First-principles data

ScTaSe2Te2 (P-6m2)
functional: PBE+D3(BJ)
density: 7.132 g/cm3
average nearest-neighbor distance: 2.734 Å
unit-cell edge length a: 3.742 Å
c-axis length: 12.27 Å
average Ta-site bond length (6 nearest neighbors): 2.810 Å

ordered W0.875Mo0.125 (P-4m2)
functional: GFN1-xTB (tight binding)
V/N: 18 Å³ per atom

Ni2Mo2W (C2/m), +1% uniaxial strain along [100]
functional: PET-OMat-S (machine-learned potential)
V/N: 14 Å³ per atom

ordered MoSe0.5S1.5, ultrathin sheet, -1.6% uniaxial strain along a shortest lattice vector
functional: PW91
ionization potential (IP): 5.7 eV

Co7Zr4Ge6 (Im-3m), -1.6% biaxial strain in the (001) plane
functional: PET-OMat-S (machine-learned potential)
strain-induced change in total energy: 7.332 meV/atom
direction-averaged in-plane stress σip (positive for tension): -5.131 GPa

RhPtCo3Al10 (Pm)
functional: rev-vdW-DF2
density of states within about 0.4 eV of the Fermi energy: 0.422 states/eV per atom

A15 PtNb3 (Pm-3n), +3% biaxial strain in the (111) plane
functional: LDA
calculated band-gap energy: 0.0 eV
expt.: unstrained PtNb3 (A15, Pm-3n): band gap 0 eV (a metal, no gap)

ordered Ga0.5Al0.5N (P3m1)
functional: WC
V/N: 11 Å³ per atom

WNbTaC3 (P3m1), -1.5% biaxial strain in the (0001) plane
functional: optB86b-vdW
density of states within about 0.2 eV of the Fermi energy: 0.399 states/eV per atom

W3V2Ta (Cmmm), +1.5% uniaxial strain along [100]
functional: PBE
density of states within about 0.2 eV of the Fermi energy: 0.765 states/eV per atom

MoGeSi (I4mm)
functional: PBEsol
unit-cell edge length a: 3.246 Å
c-axis length: 8.008 Å
density: 7.742 g/cm3
average nearest-neighbor distance: 2.617 Å
shortest Si nearest-neighbour distance: 2.614 Å
d_max from Si to its first coordination shell: 2.736 Å

CsAgF2 (P4/mmm)
functional: PBE
bulk modulus B0: 30 GPa

Ta3LaPb3O12 (R3m)
functional: PBEsol
calculated band-gap energy: 2.9 eV

WP (P-6m2)
functional: LDA
density of states within about 0.2 eV of the Fermi energy: 0.400 states/eV per atom
average vF: 6.583 10⁵ m/s

WMoGeSi3 (P4mm)
functional: PBEsol
density of states within about 0.2 eV of the Fermi energy: 0.095 states/eV per atom

CaMnSb2 (I4/mmm), at 8 GPa
functional: r2SCAN
net magnetic moment μ: 0.0 μB/atom

In6SbAs2P3 (P31m), -1% biaxial strain in the (0001) plane
functional: GFN1-xTB (tight binding)
V/N: 28 Å³ per atom

ordered Mg0.5Zn0.5O (Pm), +2% biaxial strain in the (010) plane
functional: PBE
reciprocal of the direction-averaged inverse hole effective mass: 0.904 m_0
strain-induced change in total energy: 5.198 meV/atom
direction-averaged in-plane stress σip (positive for tension): 3.389 GPa

HfSi2 (P6/mmm)
functional: r2SCAN
remark: doubtful: it includes the strain energy of another functional's geometry
E_form: -0.1 eV/atom

rutile IrO2, -2% uniaxial strain along [001]
functional: PBEsol
frequency of the lowest Γ-point optical mode (negative values denote imaginary frequencies): 168.5 1/cm

Cr2MgO4 (Fd-3m)
functional: LDA
remark: not the ground state
net magnetic moment μ: 0.9 μB/atom

Ru3Si (Fm-3m)
functional: SevenNet-l3i5 (machine-learned potential)
remark: without LO-TO splitting
highest Γ-point phonon frequency: 226 1/cm

Cu4BN2Cl (P4/mmm)
functional: PBEsol
unit-cell edge length a: 3.925 Å
c-axis length: 6.140 Å
density: 5.765 g/cm3
average nearest-neighbor distance: 1.864 Å

YAlN2 (P4/mmm)
functional: PBE+D2
CBM effective mass: 0.07 m_0